First-principles data

| compound | case | theory | remark | ΔΦ (vacuum level shift, no band bending) [eV] |
|---|---|---|---|---|
| unmodified GaN (10$\bar{1}$0) surface | ordered monolayer of the carboxylic acid C13H26O2 (R-COOH → RCOO* + H*, R = dodecyl, H* on a surface anion), 4.06 molecules/nm², 2 per cell | BEEF-vdW on rev-vdW-DF2 geometries | this kind of calculation missed its lab check; such changes were mostly too negative | -0.80 |